Computed values

Calculations on Sr2Pt3AuIn4 (space group P-4m2) with r2SCAN meta-GGA yield an electric field gradient (EFG) V<sub>zz</sub> at gold nuclei of 19.3 ×10²¹ V/m² and an asymmetry parameter of the electric field gradient at Au of 0.00. Calculations on a BP(111)B (F-43m)/V<sub>2</sub>O<sub>5</sub>(001) (P2<sub>1</sub>/m) junction with r2SCAN+rVV10 with HSE06 band edges yield an E<sub>v</sub>(BP) - E<sub>v</sub>(V<sub>2</sub>O<sub>5</sub>) of 2.08 eV and an E<sub>c</sub>(BP) - E<sub>c</sub>(V<sub>2</sub>O<sub>5</sub>) of 1.20 eV. With r2SCAN+U, we obtain for MgTi2VO6 (space group R3) an rms thermal displacement of O atoms parallel to c at 298 K of 0.072 Å and a root mean square atomic displacement (O, ⊥ c, 298 K) of 0.069 Å. Calculations on a native oxygen interstitial (O<sub>i</sub>) in monoclinic strontium metaniobate with r2SCAN with HSE06 band edges yield a charge-state transition level (+4/+3) referenced to the VBM of 0.14 eV, a charge-state transition level (+4/+3) under the CBM of 4.39 eV, a charge-state transition level (+2/+1) referenced to the VBM of 1.16 eV and a charge-state transition level (+2/+1) under the CBM of 3.38 eV. With r2SCAN+U, we obtain for CoP2O7 (space group P21) a calculated smallest direct gap of 1.32 eV. With r2SCAN meta-GGA, we obtain for tetragonal ZrTiCo<sub>2</sub>Ir<sub>2</sub>Zn<sub>2</sub> (space group P-4m2, No. 115) an electric field gradient (EFG) V<sub>zz</sub> at iridium nuclei of 3.36 ×10²¹ V/m², an asymmetry parameter of the electric field gradient at Ir of 0.68, a magnitude of the Ir quadrupole coupling constant of 66.3 MHz and a highest Ir NQR frequency of 35.6 MHz. With r2SCAN meta-GGA, we obtain for orthorhombic Mg<sub>2</sub>RhIrO<sub>8</sub> (space group Cmmm, No. 65) a magnetic ordering (Curie) temperature of 18 K, a mean-field estimate of the ordering temperature of 22 K, a T<sub>CW</sub> of 22 K, a spin wave (SW) bandwidth W<sub>SW</sub> of 12 meV, a spin-wave stiffness of 45 meV Å² and an exchange constant A of 0.28 pJ/m. With r2SCAN meta-GGA, we obtain for the 193Ir Mössbauer spectrum of La2Ir3Ga (space group R-3m) a Mössbauer quadrupole splitting of iridium of 4.42 mm/s, an electric field gradient (EFG) V<sub>zz</sub> at iridium nuclei of 26.8 ×10²¹ V/m² and an asymmetry parameter of the electric field gradient at Ir of 0.66. With r2SCAN meta-GGA, we obtain for tetragonal Pt<sub>4</sub>AuZn (space group P4/mmm, No. 123) an electric field gradient (EFG) V<sub>zz</sub> at gold nuclei of -2.25 ×10²¹ V/m², an asymmetry parameter of the electric field gradient at Au of 0.00, a magnitude of the Au quadrupole coupling constant of 29.8 MHz and a highest Au NQR frequency of 14.9 MHz. With r2SCAN meta-GGA, we obtain for orthorhombic MoPt<sub>5</sub> (space group Cmmm, No. 65) an electric field gradient (EFG) V<sub>zz</sub> at molybdenum nuclei of 0.49 ×10²¹ V/m², an asymmetry parameter of the electric field gradient at Mo of 0.90, a magnitude of the Mo quadrupole coupling constant of 0.262 MHz and a highest Mo NQR frequency of 0.070 MHz. Calculations on hexagonal europium disilicide (EuSi<sub>2</sub>) (space group P6/mmm, No. 191) with r2SCAN+U yield a T<sub>CW</sub> of -68 K. Calculations on orthorhombic CuNiAuO<sub>4</sub> (space group Imma, No. 74) with r2SCAN+U yield an electric field gradient (EFG) V<sub>zz</sub> at gold nuclei of -11.9 ×10²¹ V/m², an asymmetry parameter of the electric field gradient at Au of 0.49, a magnitude of the Au quadrupole coupling constant of 157 MHz and a highest Au NQR frequency of 81.6 MHz. Calculations on Nb on Ti's site in K2TiO3 (space group Cmcm) (in the growth that favours it most) with r2SCAN with HSE06 band edges (remark: further charges may be stable) yield a defect formation energy E^f for a mid-gap Fermi level of -0.92 eV. With r2SCAN meta-GGA, we obtain for tetragonal Ba<sub>5</sub>Sr<sub>4</sub>In<sub>4</sub> (space group I4/m, No. 87) a magnitude of the In quadrupole coupling constant of 110 MHz and a highest In NQR frequency of 18.0 MHz. Calculations on monoclinic Cu<sub>7</sub>Ag (space group C2/m, No. 12) with r2SCAN meta-GGA yield an a* of 0.00. With r2SCAN+U, we obtain for monoclinic AgMo(SO<sub>4</sub>)<sub>2</sub> (space group C2/m, No. 12) an E<sub>hull</sub> of 0.0 meV/atom.